With MACE-MPA-0 (machine-learned potential), we obtain for a neutral B interstitial in Sr5Al5Sn [P-6m2] (44-atom cell, from the pure elements) (remark: doubtful) a ΔE$_f$ of 1.63 eV. Calculations on a neutral carbon-on-nitrogen antisite defect (next to 6 Ti) in HfTi$_3$C$_2$N$_2$ [P4/mmm] (32-atom supercell, referenced to the pure elements) with PBEsol yield a ΔE$_f$ of 1.86 eV.